First-principles data

r2SCAN gives RhPdP [P4/nmm] an ε2 at 0.5 eV excluding the intraband (Drude) term of 26, an ε2 at 0.75 eV excluding the intraband (Drude) term of 27, an ε2 at 1 eV excluding the intraband (Drude) term of 27, an ε2 at 1.25 eV excluding the intraband (Drude) term of 28, an ε2 at 1.5 eV excluding the intraband (Drude) term of 24 and an ε2 at 2 eV excluding the intraband (Drude) term of 21.

r2SCAN predicts that orthorhombic Pd3BiSb2 [Cmcm] has a N_4d(EF) of Pd in states/(eV·Pd atom) of 0.24, a N_6s(EF) of Bi in states/(eV·Bi atom) of 0.061, a N_6p(EF) of Bi in states/(eV·Bi atom) of 0.50, a N_5s(EF) of Sb in states/(eV·Sb atom) of 0.079 and a N_5p(EF) of Sb in states/(eV·Sb atom) of 0.47.

r2SCAN gives Cs2TeF6 [P-3m1] a volume per atom of 20.2 A^3/atom.

r2SCAN gives CaPtZn2Si [Imm2] a volume per atom of 17.8 A^3/atom.